Simulation summary

Calculations on a C atom (bonded to H and 2 C; one of 5 alike) of intact adsorbed aniline on bare monoclinic HfO2(-111) (coverage 0.76 per nm²) with PBEsol ΔSCF on r2SCAN+rVV10 geometries (remark: not checked against measurements) yield a core-level C 1s binding-energy shift relative to C bonded to H and 2 C in gaseous aniline, a mean over 5 such atoms of 0.03 eV.
Calculations on the C_N–Ti_Al pair in w-AlN (charge 0, atom: C with 1 Ti at 1.90 Å and 3 Al at 1.94 Å, part of the defect) with HSE06 ΔSCF on r2SCAN geometries (remark: such values missed their lab check) yield a C 1s binding energy minus that of carbon substituting for nitrogen in charge state -1 of 1.29 eV.
With HSE06 ΔSCF on r2SCAN+rVV10 geometries, we obtain for a C atom (in C5H9O2; bonded to 3 H and C; one of 2 alike) of reacted acetylacetone (enol) (turned into C5H9O2 (with H from the slab, on Si)) on Si(100)-(2×1), with one H on each dimer atom (coverage 0.85 per nm²) (remark: not checked against measurements; other products may be lower) a core-level C 1s binding-energy shift relative to C bonded to 3 H and C in gaseous Hacac, a mean over 2 such atoms of -1.87 eV.
Calculations on a C atom (in C8H24N4O3Ta; bonded to 2 H, N and O) of the adsorbed product of the step O-Ta(NMe2)4* + O3 → O-Ta(NMe2)3(NMeCH2-OOOH)* (earlier: Ta(NMe2)5 binds at O-H and loses NMe2 as HNMe2) on α-cristobalite SiO2(101) slab with single (Q3) silanols at a coverage of 4.9 nm⁻² (surface coverage 0.61 nm⁻²) with PBEsol ΔSCF on r2SCAN+rVV10 geometries (remark: not checked against measurements; the product may have lower forms) yield a C 1s BE shift, ref. C bonded to 3 H and N in gaseous Ta(NMe2)5 of 1.48 eV.
Calculations on a C atom (bonded to 4 Si at 1.83 to 1.90 Å; 2.2 Å from the defect's centre; 4.0 Å into the 4H-SiC from the interface at the Si face (0001) of 4H-SiC) at interstitial H (charge -1; 2.5 Å into the 4H-SiC from the interface at the Si face (0001) of 4H-SiC) in a stack of nitrided SiO2 on the polar faces of 4H-SiC with PBEsol ΔSCF on HSE06 geometries (remark: atoms' shifts narrowly missed their lab check; one small model of the interface) yield a defect-induced shift in the C 1s binding energy of the same atom of -0.68 eV, an initial-state contribution to the C 1s core-level shift relative to the same atom without the defect of -0.68 eV and a core-hole screening contribution to the C 1s shift with respect to the same atom in the absence of the defect of 0.00 eV.
Calculations on a C atom (in CH3; bonded to 3 H, and to 3 W of the surface; one of 2 alike) of the adsorbed product of the step AlMe2* → AlMe* + Me* (earlier: AlMe3 monomer dissociates at its bond to Me) on W(110) (clean surface) (surface coverage 0.88 nm⁻²) with r2SCAN ΔSCF on r2SCAN+rVV10 geometries (remark: not checked against measurements; the product may have lower forms) yield a vacuum-referenced C 1s BE shift (adsorbate-free substrate's work function added) from the vapor-phase AlMe3 value for C with bonds to 3 H and Al of -0.09 eV, an initial-state part of the C 1s shift (relative to C bonded to 3 H and Al in gaseous AlMe3, after adding the adsorbate-free surface's work function) of 3.15 eV and a final-state (screening) part of the C 1s shift (relative to C bonded to 3 H and Al in gaseous AlMe3, after adding the adsorbate-free surface's work function) of -3.24 eV.
With r2SCAN ΔSCF on r2SCAN+rVV10 geometries, we obtain for a C atom (in C5HF6O2; bonded to H and 2 C) of reacted hexafluoroacetylacetone (enol) (split into C5HF6O2 (on In) and H (on O)) on fluorinated (111) surface of cubic bixbyite In2O3 with 3.4 bridging F atoms per nm² (surface coverage 0.56 nm⁻²) (remark: not checked against measurements; other products may be lower) a C 1s binding energy minus that of C attached to H and 2 C in gas-phase hexafluoroacetylacetone of -1.33 eV, an initial-state part of the C 1s shift (relative to C bonded to H and 2 C in gaseous Hhfac) of -0.10 eV and a final-state (screening) part of the C 1s shift (relative to C bonded to H and 2 C in gaseous Hhfac) of -1.23 eV.
Calculations on a C atom (bonded to H, C and 2 Co, and to Al of the surface) of intact adsorbed dicobalt hexacarbonyl tert-butylacetylene on clean RuAl(110) (surface coverage 1.00 nm⁻²) with RPBE ΔSCF on r2SCAN+rVV10 geometries (remark: not checked against measurements; partly dissociated, with a bond stretched by over 18%; at best metastable, as a reacted form is lower) yield a core-level C 1s binding-energy shift (relative to C bonded to H, C and 2 Co in gaseous CCTBA, after adding the adsorbate-free surface's work function) of -1.54 eV.
With PBEsol ΔSCF on r2SCAN+rVV10 geometries, we obtain for a C atom (bonded to 3 H and C; 5.2 Å above the adsorbate-free surface's top heavy atom; one of 3 alike) of intact adsorbed Hf(NEtMe)4 on OH-terminated amorphous Al2O3 (7.2 OH nm⁻²) (surface coverage 0.45 nm⁻²) (remark: not checked against measurements; one small patch, and a learned potential made the glass; the surface is metastable, as it has a lower form; at best metastable, as a reacted form is lower) a C 1s BE shift referenced to C attached to 3 H and one C in TEMAHf vapor of 0.01 eV.
With HSE06 ΔSCF on r2SCAN geometries, we obtain for a pair made of a Si-on-C antisite and vanadium on the Si site in 4H-SiC (4H polytype, charge +3, on the C site with 4 Si at 1.88 to 1.90 Å, atom: C with 4 Si at 1.92 to 1.99 Å and 1 V at 2.08 Å, 2.1 Å from the defect) (remark: such values missed their lab check) a carbon 1s core-electron binding energy minus its value at the same site in the defect-free lattice of 1.88 eV and a C 1s XPS chemical shift vs. the mean of all carbon sites in the defect-free crystal of 1.86 eV.
With HSE06 ΔSCF on r2SCAN+rVV10 geometries, we obtain for a C atom (bonded to 3 H and C; C-C 1.52 Å) of intact adsorbed Ru(EtCp)2 on clean β-Si3N4(0001) surface (surface coverage 0.67 nm⁻²) (remark: not checked against measurements; the surface is metastable, as it has a lower form; partly dissociated, with a bond stretched by over 18%) a core-level C 1s binding-energy shift (relative to C bonded to 3 H and C in gaseous Ru(EtCp)2) of 1.30 eV.
With PBEsol ΔSCF on r2SCAN+rVV10 geometries, we obtain for a C atom (bonded to H, C and N; one of 2 alike) of intact adsorbed 1,3-dimethylimidazol-2-ylidene on hydroxylated monoclinic ZrO2(-111), with 4.5 bridging OH per nm² (coverage 0.75 per nm²) (remark: not checked against measurements; a bond of the surface opens) a core-level C 1s binding-energy shift (relative to C bonded to H, C and N in gaseous IMe) of -0.06 eV.
Calculations on a C atom (in C8H13Pt; bonded to 3 H and Pt) of reacted Pt(MeCp)Me3 (split into C8H13Pt (on Ta) and CH3 (on Ta)) on bare Ta(110) (coverage 0.81 per nm²) with PBEsol ΔSCF on r2SCAN+rVV10 geometries (remark: not checked against measurements; other products may be lower) yield a C 1s XPS chemical shift vs. C bonded to 3 H and Pt in gas-phase (MeCp)PtMe3 (adsorbate-free surface work function added) of -1.06 eV.
With HSE06 ΔSCF on r2SCAN+rVV10 geometries, we obtain for a C atom (in C5HF6O2; bonded to H and 2 C) of reacted hexafluoroacetylacetone (enol) (split into C5HF6O2 (on Mg) and H (on O)) on clean MgO(100) (surface coverage 0.71 nm⁻²) (remark: not checked against measurements; other products may be lower; less sure, as electrons probably drifted into a level that the hole pulls down) a C 1s binding energy minus that of C attached to H and 2 C in gas-phase hexafluoroacetylacetone of -2.33 eV.
Calculations on a C atom (bonded to 3 H and N; one of 4 alike) of intact adsorbed Zr(NEtMe)4 on clean NiSi(010) slab (Miller indices referred to the Pnma cell with b shortest) (surface coverage 0.44 nm⁻²) with PBEsol ΔSCF on r2SCAN+rVV10 geometries (remark: not checked against measurements; the thin slab distorts; the surface is metastable, as it has a lower form; partly dissociated, with a bond stretched by over 18%) yield a core-level C 1s binding-energy shift (relative to C bonded to 3 H and N in gaseous Zr(NEtMe)4, a mean over 4 such atoms, after adding the adsorbate-free surface's work function) of -0.75 eV.
With RPBE ΔSCF on r2SCAN+rVV10 geometries, we obtain for a C atom (bonded to H and 2 C, and to Ru of the surface; C-C 1.44 to 1.45 Å, C-surface Ru 2.40 Å) of intact adsorbed CpH on Ru(0001), with a quarter layer of O in hcp hollows (2×2) (coverage 0.99 per nm²) (remark: not checked against measurements; a bond of the surface opens) a core-level C 1s binding-energy shift (relative to C bonded to H and 2 C in gaseous CpH, 1.35 and 1.46 Å from its heavy neighbours, after adding the adsorbate-free surface's work function) of -0.92 eV.
Calculations on a C atom (bonded to 3 H and N; C-N 1.45 Å; one of 4 alike) of intact adsorbed Hf(NMe2)4 on hydroxylated wurtzite ZnO(0001), with 5.6 bridging OH per nm² (coverage 0.92 per nm²) with r2SCAN ΔSCF on r2SCAN+rVV10 geometries (remark: not checked against measurements; the slab has an unscreened polarization field; a bond of the surface opens) yield a core-level shift of C 1s, referenced to C bonded to 3 H and N in isolated Hf(NMe2)4, mean of 8 such atoms of -2.64 eV, an initial-state C 1s binding energy shift vs. C bonded to 3 H and N in gas-phase Hf(NMe2)4, mean of 8 such atoms of -1.69 eV and a final-state part of the C 1s binding-energy shift vs. the mean of 8 C atoms bonded to 3 H and N in gas-phase Hf(NMe2)4 of -0.95 eV.
Calculations on a C atom (bonded to 3 H and C; one of 4 alike) of intact adsorbed SiH3(NiPr2) on clean, distorted cubic TaN(100) surface (surface coverage 0.65 nm⁻²) with r2SCAN ΔSCF on r2SCAN+rVV10 geometries (remark: not checked against measurements; the thin slab distorts; the surface is metastable, as it has a lower form; the slab is probably too thin, so it may be 0.4 eV off; at best metastable, as a reacted form is lower; the hole is probably overscreened in this small cell) yield a C 1s CLS (reference: C bonded to 3 H and C in SiH3(NiPr2) gas, adsorbate-free surface WF added) of -1.35 eV and a screening contribution to the C 1s binding energy shift with respect to C bound to 3 H and C in gaseous SiH3(NiPr2) (adsorbate-free surface work function added) of -1.64 eV.
Calculations on a C atom (in CH3O3S; bonded to 3 H and S) of the adsorbed product of the step OH* + MeSO3H → O3SMe* + H2O on hydroxylated (010) surface of β-Ga2O3 with OH densities of 5.8 nm⁻² (terminal) and 5.8 nm⁻² (bridging) (surface coverage 0.73 nm⁻²) with HSE06 ΔSCF on r2SCAN+rVV10 geometries (remark: not checked against measurements; the product may have lower forms) yield a C 1s core-level shift relative to C bonded to 3 H and S in gas-phase MeSO3H of -1.43 eV.
Calculations on a C atom (in C2H6Al; bonded to 3 H and Al, and to Ti of the surface) of reacted AlHMe2 (split into C2H6Al (on Si and Ti) and H (on Si and Ti)) on bare TiSi2 (001) substrate (C54 phase) (surface coverage 0.64 nm⁻²) with RPBE ΔSCF on r2SCAN+rVV10 geometries (remark: not checked against measurements; the thin slab distorts; the surface is metastable, as it has a lower form; other products may be lower) yield a core-level C 1s binding-energy shift (relative to C bonded to 3 H and Al in gaseous AlHMe2, after adding the adsorbate-free surface's work function) of -1.70 eV.
With r2SCAN ΔSCF on r2SCAN+rVV10 geometries, we obtain for a C atom (in CH4AlO; bonded to 3 H and Al) of the adsorbed product of the step O-AlMe2* + H2O → O-AlMe(OH)* + CH4 (earlier: AlMe3 monomer binds at O-H and loses Me as CH4) on (0001)-oriented hexagonal La2O3 with a hydroxylated surface carrying 10.0 OH sites per nm² (surface coverage 0.83 nm⁻²) (remark: not checked against measurements; one of several forms of this termination; the surface is metastable, as it has a lower form; the product may have lower forms; a little less sure, as it converged slowly) a C 1s binding energy shift relative to C bonded to 3 H and Al in gas-phase trimethylaluminum of -1.67 eV and a ΔE_FS for C 1s relative to C bonded to 3 H and Al in gaseous AlMe3 of -0.93 eV.
With HSE06 ΔSCF on r2SCAN+rVV10 geometries, we obtain for a C atom (bonded to 3 H and Al; one of 2 alike) of intact adsorbed AlMe2(OiPr) on bare GaN(10-10) (coverage 1.01 per nm²) (remark: not checked against measurements; at best metastable, as a reacted form is lower) a C 1s core-level shift with respect to C bound to 3 H and Al in gaseous dimethylaluminum isopropoxide of -1.83 eV.
Calculations on a C atom (bonded to 3 H and Al) of intact adsorbed AlMeCl2 on Cu(111) (clean surface) (surface coverage 1.14 nm⁻²) with PBEsol ΔSCF on r2SCAN+rVV10 geometries (remark: not checked against measurements) yield a core-level C 1s binding-energy shift (relative to C bonded to 3 H and Al in gaseous AlMeCl2, after adding the adsorbate-free surface's work function) of -2.44 eV.
Calculations on a C atom (in C9H15Pt; bonded to 2 H and C, and to Pt of the surface) of the adsorbed product of the step Pt(MeCp)Me3 → C9H15Pt* + H* (Pt(MeCp)Me3 dissociates at a C-H bond of the ring's methyl) on (2×2)-O_fcc/Pt(111) at θ_O = 0.25 (surface coverage 0.94 nm⁻²) with RPBE ΔSCF on r2SCAN+rVV10 geometries (remark: not checked against measurements; the program warned about the relaxation's electronic state; the product may have lower forms) yield a core-level C 1s binding-energy shift (relative to C bonded to H, 2 C and Pt in gaseous Pt(MeCp)Me3, C-C 1.43 Å, C-Pt 2.33 Å, after adding the adsorbate-free surface's work function) of -0.74 eV.